crystal & space group & system & theory & remark & result \\
\hline
bare Pt(111) slab & - & Cl atom (in ClF; bonded to F, and to Pt of the surface) of reacted ClF3 (split into ClF (on Pt) and 2 × F (on Pt)), surface concentration Γ = 0.94 nm⁻² & PBEsol ΔSCF on r²SCAN+rVV10 geometries & its lab check passed, but had no case like this; other products may be lower & Cl 2p3/2 core-level binding energy relative to EF (calibrated against one experimental peak) 199.48 eV \\
bare Pd(111) slab & - & surface Pd atom (bonded to H and 9 Pd; level with the adsorbate-free surface's top heavy atom; one of 4 alike) beside reacted H2 (split into 2 × H (on Pd)), surface concentration Γ = 0.95 nm⁻² & r²SCAN ΔSCF on r²SCAN+rVV10 geometries & other products may be lower & Pd 3d5/2 core-level binding energy relative to EF (calibrated against one experimental peak) 335.06 eV; binding energy offset of the palladium 3d5/2 photoemission peak from the substrate's own peak -0.03 eV; initial-state part of BE(Pd 3d5/2) − BE(substrate Pd 3d5/2) -0.31 eV; final-state contribution to the Pd 3d5/2 core-level shift relative to the substrate peak 0.28 eV \\
(H3Si)3N adsorbed on pristine Cu(100) & - & non-dissociative adsorption, θ = 0.99 nm⁻² & vdW-DF2 & the same calculation in r2SCAN+rVV10 missed its lab check; at best metastable, as a reacted form is lower in r2SCAN+rVV10 & adsorption energy E_ads (negative = exothermic) -0.51 eV \\
diamond cubic silicon & Fd-3m, #227 & substitutional silver atom, charge +1, spin 1, about Cs symmetry, nucleus: Si with 4 Si at 2.35 to 2.38 Å, 6.75 Å from the atom with the most spin, mean of 2 alike & DD-PBE0 on HSE06 geometries & the ground state is unsure & Voronoi atomic spin population ρ 0.021 electrons \\
the reaction Si3H8* → SiH3SiH2SiH2* + H* on Si/Ti-terminated Ti5Si3(0001) & - & - & r²SCAN+rVV10//rev-vdW-DF2 & not checked against measurements; run without spin, with rev-vdW-DF2's change with spin added; the program warned about an electronic state; an adsorbate has partly split & ΔrE for separately adsorbed species -2.09 eV \\
amorphous In-Zn-O with In:Zn = 5:1 & - & In atom (bonded to 5 O; 3.88 Å from the defect) at an O vacancy with one H 2.8 Å away (charge -1; as H on metal; the missing O was bonded to 2 In and 1 Zn; the metals nearest to the vacant site are In at 1.8 Å, Zn at 1.9 Å, In at 2.5 Å, Zn at 2.7 Å and In at 3.6 Å) & HSE06 on r²SCAN geometries & such values missed their lab check, which had only other elements; a learned potential made the glass; it may ionize in a larger cell; metals trap two of the electrons, and in HSE06 such forms are almost never as stable as charge +1 & ¹¹⁵In nuclear quadrupole coupling constant (C_Q) 243 MHz \\
complexation equilibrium [Hg(H2O)6]²⁺ + C5H7O2⁻ ⇌ [Hg(C5H7O2)(H2O)3]⁺ + 3 H2O in water & - & ligand, in any protonation state: acetylacetonate & ωB97M-V/SMD//B3LYP-D4 with 12 explicit outer waters plus a DLPNO-CCSD(T) correction found without them & the same calculation in ωB97M-V/SMD missed its lab check; the method's mean absolute error on like measurements is 2.3 log units & log10 of the association constant at 25 °C 19.1 \\
the gas-phase dissociation Pt(CO)3(py) → Pt(CO)2(py) + CO & - & py: pyridine & r²SCAN-D4//ωB97X-D3(BJ) & not checked against measurements & bond dissociation energy (BDE) at 0 K 0.89 eV \\
one adsorbed Bi atom on an Ru(10-10) substrate & - & - & transition-state theory on PBEsol & the same calculation in r2SCAN+rVV10 missed its lab check on barriers & rate constant k_hop(25 °C) per path, second easiest direction 1.3e-07 s⁻¹; rate constant k_hop(100 °C) per path, second easiest direction 0.00085 s⁻¹; rate constant k_hop(250 °C) per path, second easiest direction 19 s⁻¹; rate constant k_hop(400 °C) per path, second easiest direction 5100 s⁻¹ \\
reaction TiCpCl3(g) + 7/2 SiH3CH3(g) → TiSi2(s) + 17/6 CH3CCH(g) + 3/2 SiCl2(g) + 22/3 H2(g) & - & - & ωB97M-V with measured sublimation enthalpies and rev-vdW-DF2's formation energy of the solid & this method missed its lab check & reaction enthalpy ΔH at T = 298 K 8.14 eV \\
4H-silicon carbide & - & silicon-site ruthenium, 4H polytype, charge +1, spin 1/2, on the hexagonal site of Si, about C1 symmetry, nucleus: Si with 4 C at 1.87 to 1.92 Å, 3.1 Å from the atom with the most spin & PBEsol on HSE06 geometries & sensitive to the k-mesh & Voronoi atomic spin population ρ 0.018 electrons \\
hydroxylated α-cristobalite SiO2(101) (single silanols, 4.9 OH/nm²) & - & Cl atom (in Cl2Hf; bonded to Hf; accepting an H bond from O; one of 2 alike) of the adsorbed product of the step O-HfCl3* + H → O-HfCl2* + HCl (earlier: HfCl4 binds at O-H and loses Cl as HCl), surface concentration Γ = 0.61 nm⁻² & HSE06 ΔSCF on r²SCAN+rVV10 geometries & not checked against measurements; the product may have lower forms & ΔBE(Cl 2p3/2) vs. Cl bonded to Hf in HfCl4(g) -1.81 eV \\
hexagonal gallium nitride & - & phosphorus–magnesium complex (P(N)–Mg(Ga)), charge 0, spin 1/2, about C3v symmetry, nucleus: Ga with 4 N at 1.93 to 1.98 Å, 4.92 Å from the atom with the most spin, mean of 3 alike & r²SCAN on HSE06 geometries & rough, as it's sensitive to the k-mesh; the isotropic part lacks core polarization; in a test radical the isotropic part was over 25% off the all-electron value & ⁶⁹Ga isotropic hyperfine coupling -8.11 MHz; anisotropic part (A∥ − a_iso)/2 of the ⁶⁹Ga hyperfine interaction 3.20 MHz \\
cubic yttrium oxide & - & yttrium-site zinc, at the Y site with 6 O neighbors (average distance 2.28 Å), spin moment 1 μB in the -2 charge state and 0 μB in the -3 charge state & HISS & it has rearranged away from the named sites; one charge is never the lowest (negative U) & configuration-coordinate difference ΔQ between the q = -2 and q = -3 equilibrium geometries 3.71 amu^½ Å; maximum atomic displacement between charge states -2 and -3 0.57 Å \\
CuBe & Pm-3m, #221 & cleavage on the (211) plane, cleavage across an interplanar gap of 1.09 Å, exposing Cu and Be atoms on each side & r²SCAN & - & unrelaxed separation energy at an opening displacement of 0.15 Å 0.128 J/m2; unrelaxed separation energy at an opening displacement of 0.3 Å 0.428 J/m2; unrelaxed separation energy at an opening displacement of 0.45 Å 0.819 J/m2; unrelaxed separation energy at an opening displacement of 0.6 Å 1.248 J/m2; unrelaxed separation energy at an opening displacement of 0.8 Å 1.822 J/m2; unrelaxed separation energy at an opening displacement of 1.05 Å 2.463 J/m2 \\
clean AlN(11-20) slab & - & reaction C3H8(g) → CH(CH3)2* + H* (dissociative adsorption; CH(CH3)2 goes to the Al atom and H to the N atom) at two bonded surface atoms (bare Al and bare N), computational cell spanning 1.07 nm^2 & transition-state theory on RPBE//r²SCAN+rVV10 & r2SCAN+rVV10 missed its lab check on barriers & log10 reaction rate (s⁻¹ per free site, from the gas, 1 Torr, 1100 °C) -4.1; log10 reaction rate (s⁻¹ per free site, from the gas, 1 Torr, 1350 °C) -3.1; log10 reaction rate (s⁻¹ per free site, from the gas, 1 Torr, 1600 °C) -2.3 \\
decomposition of NiCl2* to NiCl* + Cl* on Al/Ni-terminated NiAl(110) preloaded with 7.5 Cl/nm² & - & periodic surface cell of 0.94 square nanometres & rev-vdW-DF2 & this method missed its lab check on clean surfaces' barriers; the saddle has no imaginary mode on a rigid slab; the layer rearranges into a higher form than its reference, and a lower one may exist & reverse reaction barrier with respect to separately adsorbed products 1.01 eV; saddle-point energy with respect to the gaseous reactant -1.92 eV; change in apparent activation energy relative to the clean surface, both measured from the gas phase 0.94 eV \\
bare non-crystalline HfO2 & - & recoil ejection of O from the surface, 1.19 nm² slab at 0 K, O launched along the outward normal from 2.20 Å below the top atom, 4 bonds to substrate Hf & r²SCAN & not checked against measurements; a learned potential made the glass & energy required to fully detach neutral O without re-optimisation of any atomic positions 9.44 eV \\
the reaction Hf(HI)NI2* → HfNI2* + HI* on Hf/N-terminated HfN(100) & - & - & RPBE//rev-vdW-DF2 & freeing the products takes more than this barrier; a reactant or product has no intact minimum & intrinsic activation energy of the surface step, from the adsorbed reactant 0.15 eV \\
As-on-Ga substitution close to the Al2O3/In0.5Ga0.5As(110) heterointerface & - & site 0.9 Å inside In0.5Ga0.5As from interface 2, where the lower (110) face of In0.5Ga0.5As meets Al2O3, with 3 As and 1 O nearest neighbours & HSE06 & one site in one model; shallow levels aren't counted & charge state with the lowest formation energy at every Fermi level in the In0.5Ga0.5As gap 0.00 e \\
amorphous In-Ga-O with In:Ga = 1:2 & - & O atom (bonded to 1 In and 3 Ga; 2.72 Å from the defect) at an O vacancy holding two H (charge 0; as two H on metals; the missing O was bonded to 2 In and 1 Ga; nearest metals Ga at 1.9 Å, Ga at 2.7 Å, In at 2.9 Å, Ga at 3.2 Å and In at 3.3 Å) & HSE06 on r²SCAN geometries & such values missed their lab check; a learned potential made the glass & C_Q(¹⁷O) 3.01 MHz \\
intermediate on the aqueous HO2⁻ oxidation pathway for the Si-Ge bond of the Si(GeH3)(OH)2-GeH3 cluster representing SiGe & - & no further explicit waters, etchant at 1 mol/L, multistep oxidation; at this point: adduct & B3LYP-D4/C-PCM & - & Si–Ge(leaving group) distance 2.438 Å \\
alpha-alumina & - & vacancy–zinc complex (V(O)–Zn(Al)), charge +2, spin 1/2, about C1 symmetry, nucleus: O with 4 Al at 1.86 to 1.98 Å, 5.9 Å from the atom with the most spin & DD-PBE0 on HSE06 geometries & - & isotropic hyperfine interaction with the oxygen-17 nucleus -4.35 MHz; ¹⁷O anisotropic HFCC A_aniso (A∥ = A_iso + 2A_aniso) -4.27 MHz; ¹⁷O quadrupolar coupling constant CQ 2.29 MHz; Voronoi atomic spin population ρ 0.024 electrons \\
amorphous Ga-Zn-O with Ga:Zn = 1:2 & - & Ga atom (bonded to 4 O; 3.98 Å from the defect) at an O vacancy with one H 2.1 Å away (charge +1; as H on metal; the missing O was bonded to 3 Ga; the metals nearest to the vacant site are Ga at 1.9 Å, Ga at 2.2 Å, Ga at 2.4 Å, Zn at 2.6 Å and Zn at 2.7 Å) & LAK on r²SCAN geometries & such values missed their lab check; a learned potential made the glass & NQCC C_Q for Ga-71 23.0 MHz \\
bilayer of one GaSe-type AlTe layer on one polar α-In2Se3-type In2S3 layer & - & 1×1 on 1×1 cells, the polar layer strained to fit, as the polar layer's dipole switches from away from GaSe-type AlTe to toward it & HSE06 on r²SCAN+rVV10 geometries & not checked against measurements & change in the mean electrostatic potential at GaSe-type AlTe's atoms relative to the polar layer's 1.240 V \\
amorphous In-Ga-Zn-O (In:Ga:Zn = 2:1:3) & - & O atom (neighbours Ga at 1.84 Å (which has 4 O), Zn at 2.01 Å (3 O), Zn at 2.07 Å (4 O), In at 2.23 Å (6 O); 2.29 Å from the defect) at an O vacancy (charge +2; the missing O was bonded to 1 Ga and 2 Zn; nearest metals Zn at 2.0 Å, Ga at 2.4 Å, Zn at 2.7 Å, Zn at 2.8 Å and Ga at 3.3 Å) & r²SCAN with half a core hole & such values missed their lab check; a learned potential made the glass; includes a lasting rearrangement of the glass & O K-edge XAS onset shift vs. the same atom in the defect-free structure 0.49 eV; ΔE_centroid (O K-edge XAS, relative to the same atom without the defect) -0.13 eV \\
*CH3CH2I → *CH3CHI + *H on Rh(111) predosed with fluorine to 9.9 atoms nm⁻² & - & periodic surface cell of 1.01 square nanometres & RPBE//rev-vdW-DF2 & an adsorbed state may be short-lived & reverse reaction barrier with respect to separately adsorbed products 0.45 eV \\
amorphous Ga-Zn-O with Ga:Zn = 1:5 & - & Zn atom (bonded to 4 O; 3.90 Å from the defect) at an O vacancy (charge 0; the missing O was bonded to 1 Ga and 2 Zn; nearest metals Zn at 1.6 Å, Zn at 1.6 Å, Ga at 1.6 Å, Zn at 3.2 Å and Zn at 3.4 Å) & r²SCAN & such values missed their lab check; a learned potential made the glass & ⁶⁷Zn quadrupole coupling constant (C_Q) 27.0 MHz; η (EFG) 0.48 \\
amorphous InGaZnO4 quenched at 270 K/ps & - & O atom (neighbours Ga at 1.90 Å (which has 5 O), Ga at 2.00 Å (5 O), In at 2.16 Å (4 O); 3.54 Å from the defect) at an O vacancy with one H 3.7 Å away (charge 0; as H on metal; the missing O was bonded to 2 In and 1 Ga; the metals nearest to the vacant site are In at 2.0 Å, Zn at 2.2 Å, Zn at 2.6 Å, Zn at 2.7 Å and Ga at 2.9 Å) & HSE06 on r²SCAN geometries & a learned potential made the glass; it may ionize in a larger cell & integrated s spin density within the atom's PAW sphere 0.008 electrons; atomic p spin population (PAW sphere) 0.054 electrons \\
gaseous Pt(CH3)Br(CO)2 & - & - & ωB97X-D3(BJ) & - & electric dipole moment 3.93 D \\
Ba(H3SiO4)(H2O)8⁺ (aq) & - & capped square antiprismatic, singlet, ligand bound by 1 OH, protonated at O ×2 and coordinated O; ligand, in any protonation state: silicate & B3LYP-D4/C-PCM with no outer waters & - & O–H bond length for the most positively charged H 0.970 Å; zero-point vibrational energy (ZPVE) 614.7 kJ mol⁻¹; Ba coordination number 9 \\
amorphous In-Ga oxide (In:Ga = 2:1) & - & O atom (bonded to 3 In and 1 Ga; 3.49 Å from the defect) at interstitial H (charge -1; as a hydroxyl; nearest metals Ga at 2.4 Å, In at 2.5 Å, In at 2.7 Å, In at 2.7 Å and In at 2.8 Å) & HSE06 on r²SCAN geometries & such values missed their lab check; a learned potential made the glass; metals trap two of the electrons, and in HSE06 such forms are almost never as stable as charge +1; the sign means little, as η is near 1 & C_Q(¹⁷O) 1.60 MHz \\